First-principles data

Compound, Space group, Theory, Remark, Result
SnCuPF, P4/mmm, DFT-PBE, -, single-crystal elastic constant C13 34.92 GPa; single-crystal elastic constant C33 289.6 GPa; single-crystal elastic constant C44 20.35 GPa; Hill-averaged Poisson ratio 0.275; polycrystalline longitudinal sound velocity 4.586 km s⁻¹; transverse elastic wave velocity in the polycrystal 2.556 km s⁻¹
Ba3SnHf2O9, No. 123, DFT (r2SCAN), -, single-crystal elastic constant C13 89.51 GPa; single-crystal elastic constant C33 325.0 GPa; single-crystal elastic constant C44 100.3 GPa
Zn2SeTe, No. 156, DFT-PBE, -, single-crystal elastic constant C13 27.37 GPa; single-crystal elastic constant C33 99.01 GPa; single-crystal elastic constant C44 19.73 GPa
WMoS2Se2, No. 187, GFN1-xTB (tight binding), doubtful: it relaxed to a cell whose proportions differ from the given one's by over 8%, single-crystal elastic constant C13 10.71 GPa; single-crystal elastic constant C33 90.43 GPa; single-crystal elastic constant C44 11.97 GPa
Ga5P3As2, No. 160, DFT-PBE, -, "single-crystal elastic constant C13 30.68 GPa; single-crystal elastic constant C33 149.2 GPa; single-crystal elastic constant C44 41.57 GPa; Hill-averaged Poisson ratio 0.227; theoretical Vickers hardness (Hv, empirical model) 7.062 GPa; polycrystalline longitudinal sound velocity 5.439 km s⁻¹"
Al2AsSb, P3m1, DFT (LDA), -, "single-crystal elastic constant C13 30.42 GPa; single-crystal elastic constant C33 135.1 GPa; single-crystal elastic constant C44 28.44 GPa; Hill-averaged Poisson ratio 0.264; theoretical Vickers hardness (Hv, empirical model) 5.350 GPa; polycrystalline longitudinal sound velocity 5.183 km s⁻¹"
PbCaO2, No. 187, DFT-PBEsol, -, single-crystal elastic constant C13 56.49 GPa; single-crystal elastic constant C33 247.9 GPa; single-crystal elastic constant C44 31.80 GPa
TaCu, No. 123, DFT-PBEsol, -, single-crystal elastic constant C13 152.7 GPa; single-crystal elastic constant C33 268.4 GPa; single-crystal elastic constant C44 112.7 GPa; Hill-averaged Poisson ratio 0.356; polycrystalline longitudinal sound velocity 4.469 km s⁻¹; transverse elastic wave velocity in the polycrystal 2.113 km s⁻¹